## trigonal AsCaMg2P (#156), 1/1 superlattice
r2SCAN results
mean electron mass: 0.40 electron masses

## tetragonal CsNbO3 (#99)
AM05 results
remark: doubtful
mean electron mass: 0.48 electron masses

## orthorhombic H2KPdRb (#63)
rev-vdW-DF2 results
mean electron mass: 0.33 electron masses

## TiRhBi (F-43m)
HLE17 results
mean electron mass: 0.66 electron masses

## hexagonal AlGeK (#187)
TASK results
mean electron mass: 0.53 electron masses

## tetragonal CdMg2O5Zn2 (#119)
PBEsol results
mean electron mass: 0.21 electron masses

## monoclinic As2BaHfO8 (#12)
vdW-DF2 results
mean electron mass: 0.50 electron masses

## monoclinic Hf2SSe5Zr (#8)
r2SCAN results
remark: doubtful
mean electron mass: 0.55 electron masses